DFT results

compound & symmetry & case & method & remark & computed VBM–CBM gap [eV] \\
\hline
tetragonal InB₃As₄ & P4̄m2, tetragonal & - & DFT-LDA & doubtful: the gap is so narrow that the bands may be crossed or inverted & 0.04 \\
tetragonal Fe₃N₂ & I4/mmm, tetragonal & ε_[100] = +1.5%, uniaxial & HSE06 hybrid DFT & not the ground state & 0.00 \\
Sr2In2O5 & I-42m & on the lattice of Ba2In2O5 & evGW0@r²SCAN & - & 2.99 \\
rhombohedral Ag₂TeI₆ & R3̄, rhombohedral & - & DFT-LDA & - & 1.42 \\
AgPt3 & Pmmm & on the lattice of RhPt3 & HSE06 hybrid DFT & - & 0.00 \\
monoclinic YHTeSe & Pm, monoclinic & - & DD-PBE0 & - & 1.90 \\
tetragonal YAgF₄ & P4/mmm, tetragonal & - & PBE0-1/3 & - & 6.43 \\
triclinic Ag₂ZnSiSe₃S & P1, triclinic & - & HSE06 hybrid DFT & - & 2.17 \\